Computed values

Task: estimate the TASK result for defect complex of an oxygen vacancy and an added hydrogen atom near the a-HfO2/a-InGaZn4O7 heterointerface (0.9 Å into the a-InGaZn4O7 from interface 2) (remark: one site in one model; shallow levels aren't counted; the passivant doesn't stay bonded at the defect; a nearby site is lower; a lower state of another sort isn't counted; includes a wider rearrangement of the stack).
Answer: lowest-formation-energy charge state with the Fermi level at the valence band edge of amorphous InGaZn4O7 2 e and q at E_F = E_CBM of amorphous InGaZn4O7 1 e

Q: What does r²SCAN give for substitutional zinc (Zn_Al) near the interface in an amorphous Al2O3-on-InGaZn4O7 stack, both layers amorphous (0.9 Å from interface 1 in a-Al2O3, coordinated by 4 O) (remark: one site in one model; shallow levels aren't counted)?
A: The lowest-formation-energy charge state with the Fermi level at the valence band edge of amorphous InGaZn4O7 is 0.00 e and the q at E_F = E_CBM of amorphous InGaZn4O7 is -1 e.